Within r2SCAN+rVV10, Sr substituting for K in K2PdCl4 in P4/mmm (1 in 8) is found to have a net magnetic moment of the simulation cell (spin only) of 1 Bohr magnetons and a highest spin moment of any atom of 0.165 Bohr magnetons.
The point defect Pb_In (next to 1 In and 3 Te) in In3GaTe2Se2 in P3m1 (1 in 12) was studied in PBE+D3(BJ) (remark: doubtful: the moment doesn't fit the electron count, so bands are partly filled on this k-mesh), where its net magnetic moment of the simulation cell (spin only) equals 0.666 Bohr magnetons and its highest spin moment of any atom equals 0.076 Bohr magnetons.
The point defect P_S in Sn2SSe3 in P3m1 (1 in 4) was studied in PBEsol+D3(BJ) (remark: doubtful), where its net magnetic moment of the simulation cell (spin only) equals 0.091 Bohr magnetons and its highest spin moment of any atom equals 0.040 Bohr magnetons.
A neutral Cd vacancy (site 3 of 4) in Cd4Zn2SSe5 in P3m1 (36-atom cell) was studied in AM05 (remark: doubtful: the moment doesn't fit the electron count, so bands are partly filled on this k-mesh), where its net magnetic moment of the simulation cell (spin only) equals 0.643 Bohr magnetons and its highest spin moment of any atom equals 0.066 Bohr magnetons.